With transition-state theory on rev-vdW-DF2//r2SCAN+rVV10, we obtain for the reaction Ru(EtCp)2 → C14H17Ru* + H* (by C-H scission, on the surface's metal atoms; Ru(EtCp)2 = bis(ethylcyclopentadienyl)ruthenium) on (2×2)-O/Ru(0001) with 1/4 ML of O at hcp sites (1.01 nm² supercell, gas pressure 10 Pa) (remark: this method missed its lab check on sticking probabilities) a decadic logarithm of the reverse reaction rate constant, k in s⁻¹, at 250 °C of 10.9 and a log10 of the reaction probability at 250 °C of 0.0.
With r2SCAN ΔSCF on r2SCAN+rVV10 geometries, we obtain for a surface Hf atom (bonded to 6 O, and to F of the adsorbate; 1.9 Å below the adsorbate-free surface's top heavy atom; one of 2 alike) beside intact adsorbed octafluorocyclobutane on hydroxylated monoclinic HfO2(-111), with 2.3 terminal OH and 2.3 bridging OH per nm² (coverage 0.76 per nm²) (remark: its lab check passed, but had no case like this; its calibration, in a metal, may not carry over; less sure for a transition metal in a compound) an EB(Hf 4f7/2) (adsorbate-free surface E_vac = 0, calibrated to one experimental line) of 21.52 eV.
Calculations on V_O–H complex with a single H in low-density a-InGaZnO4 (density 5.24 g/cm³) (H attached to Ga (1.65 Å) and a second Ga (1.84 Å), 2.72 Å from the closest O, charge state q = +1) with r2SCAN meta-GGA (remark: a learned potential made the glass; this method's wavenumbers just missed their lab check) yield a highest hydrogen mode frequency, harmonic of 1635 cm^-1 and a q_Bader(H) of -0.44 e.
With harmonic transition-state theory on rev-vdW-DF2, we obtain for the reaction Ir(cod)* → Ir* + cod* on Ir(211) (cod: 1,5-cyclooctadiene) (remark: this method missed its lab check on barriers; only an estimate, as no saddle converged) a 200 °C forward rate constant, log10(k/s⁻¹) of -0.6, a 300 °C forward rate constant, log10(k/s⁻¹) of 1.8, a 400 °C forward rate constant, log10(k/s⁻¹) of 3.4 and a log10 kb (s⁻¹ per site, unit coverages) at 300 °C of 3.5.